Calculated properties

r2SCAN+rVV10 predicts that Ta2O4ICl (Amm2) has a lowest optical vibration of 49 cm⁻¹, a highest vibration at Γ, with the longitudinal shift of 851 cm⁻¹ and a total width of the hyperbolic ranges of 541 cm⁻¹. r2SCAN+rVV10 gives Bi2GeTeSe3 (R3m) a lowest optical vibration of 24 cm⁻¹ and a highest vibration at Γ, with the longitudinal shift of 181 cm⁻¹. r2SCAN+rVV10 gives NaGeP (P63mc) a lowest optical vibration of 54 cm⁻¹, a highest vibration at Γ, with the longitudinal shift of 378 cm⁻¹ and a frequency of Na in step with its own copies of 140 cm⁻¹. r2SCAN meta-GGA predicts that Ba2AuCdPb6 (Amm2) has a lowest optical vibration of 19 cm⁻¹, a highest vibration at Γ, without the longitudinal shift of 133 cm⁻¹ and a frequency of Ba in step with its own copies of 51 cm⁻¹. r2SCAN+rVV10 predicts that RbAgHgS2 (Cmme) has a lowest optical vibration of -11 cm⁻¹ and a highest vibration at Γ, with the longitudinal shift of 337 cm⁻¹. r2SCAN meta-GGA predicts that tin(II) fluoride (Fm-3m) has a lowest optical vibration of -85 cm⁻¹. r2SCAN+rVV10 predicts that Ca(ClO2)2 (Ccce) has a lowest optical vibration of 125 cm⁻¹, a highest vibration at Γ, with the longitudinal shift of 891 cm⁻¹, a total width of the hyperbolic ranges of 184 cm⁻¹ and a lowest polar vibration of 182 cm⁻¹. r2SCAN+rVV10 gives ThO(CO3) (Amm2) a lowest optical vibration of 149 cm⁻¹, a highest vibration at Γ, with the longitudinal shift of 1606 cm⁻¹ and a total width of the hyperbolic ranges of 602 cm⁻¹. r2SCAN+rVV10 predicts that alpha-lithium nitridoborate has a lowest optical vibration of 103 cm⁻¹, a highest vibration at Γ, with the longitudinal shift of 1799 cm⁻¹ and a total width of the hyperbolic ranges of 334 cm⁻¹. r2SCAN+rVV10 gives LiBePdBr5 (C2/m) a lowest optical vibration of 19 cm⁻¹, a highest vibration at Γ, with the longitudinal shift of 572 cm⁻¹, a total width of the hyperbolic ranges of 171 cm⁻¹ and a lowest polar vibration of 154 cm⁻¹. r2SCAN+rVV10 predicts that Ga2S3 (C2/c) has a lowest optical vibration of 67 cm⁻¹, a highest vibration at Γ, with the longitudinal shift of 454 cm⁻¹ and a total width of the hyperbolic ranges of 171 cm⁻¹. r2SCAN+rVV10 predicts that Be(N3)Br (C2/m) has a lowest optical vibration of 43 cm⁻¹, a highest vibration at Γ, with the longitudinal shift of 2416 cm⁻¹, a total width of the hyperbolic ranges of 393 cm⁻¹ and a lowest polar vibration of 294 cm⁻¹. r2SCAN+rVV10 gives orthorhombic barium iodide a lowest optical vibration of 28 cm⁻¹ and a top vibration frequency of 138 cm⁻¹. r2SCAN+rVV10 gives PrNiBi (F-43m) a lowest optical vibration of 130 cm⁻¹, a lowest polar vibration of 130 cm⁻¹ and a width of negative permittivity between 30 and 330 cm⁻¹ of 10 cm⁻¹. r2SCAN meta-GGA gives Rb2NaTlF6 (Fm-3m) a lowest optical vibration of -33 cm⁻¹. r2SCAN+rVV10 gives BiBO (C2) a lowest optical vibration of 58 cm⁻¹, a highest vibration at Γ, with the longitudinal shift of 1433 cm⁻¹, a total width of the hyperbolic ranges of 628 cm⁻¹ and a lowest polar vibration of 58 cm⁻¹. r2SCAN+rVV10 predicts that tellurium dioxide (P21/c) has a lowest optical vibration of 33 cm⁻¹, a highest vibration at Γ, with the longitudinal shift of 785 cm⁻¹ and a total width of the hyperbolic ranges of 417 cm⁻¹. r2SCAN+rVV10 predicts that (H3O)UVO6 (P21/c) has a lowest optical vibration of 58 cm⁻¹ and a highest vibration at Γ, with the longitudinal shift of 3344 cm⁻¹. r2SCAN+rVV10 gives NaICl4 (I4/mcm) a lowest optical vibration of 59 cm⁻¹, a highest vibration at Γ, with the longitudinal shift of 310 cm⁻¹ and a frequency of Na in step with its own copies of 115 cm⁻¹. r2SCAN+rVV10 gives SrBi2Te4 (R-3m) a lowest optical vibration of 27 cm⁻¹ and a highest vibration at Γ, with the longitudinal shift of 169 cm⁻¹. r2SCAN+rVV10 gives hafnium disulphide (Pnma) a lowest optical vibration of 49 cm⁻¹ and a highest vibration at Γ, with the longitudinal shift of 374 cm⁻¹. r2SCAN+rVV10 gives cadmium hexafluorozirconate (R-3) a lowest optical vibration of 89 cm⁻¹ and a highest vibration at Γ, with the longitudinal shift of 633 cm⁻¹. r2SCAN+rVV10 predicts that ZnThN2 (R-3m) has a lowest optical vibration of 105 cm⁻¹, a highest vibration at Γ, with the longitudinal shift of 818 cm⁻¹ and a total width of the hyperbolic ranges of 349 cm⁻¹. r2SCAN+rVV10 gives indium(I) iodide (Cmcm) a lowest optical vibration of 20 cm⁻¹ and a highest vibration at Γ, with the longitudinal shift of 110 cm⁻¹.